Computed values

[AM05] ordered Ge0.5Si0.5O2 (P-421m), +1.6% biaxial strain in the (001) plane, other dimensions held: reciprocal of the direction-averaged inverse hole effective mass = 1.325 m_0
[r2SCAN] Y4Ru2NiGa (R-3m): volume per atom = 20.2 Å³/atom